At the LDA level, the (10-10) surface of TiPo (P63/mmc) (12.9 Å film) (remark: doubtful: it includes the strain energy of another functional's geometry) shows a surface formation energy of 0.55 J/m2.